First-principles data

Compound & Space group & Case & Method & Remark & log10 of the equilibrium concentration of dissolved C in atoms per host atom at 100 °C & log10 of the equilibrium concentration of dissolved C in atoms per host atom at 400 °C & log10 of the equilibrium concentration of dissolved C in atoms per host atom at 800 °C \\
\hline
Mo & Im-3m & C trapped at a vacancy, vacancies in equilibrium, under 1 bar each of CH4 and H2, if no compound forms & RPBE on rescaled r²SCAN geometries & not checked against measurements & -42.5 & -20.9 & -10.6 \\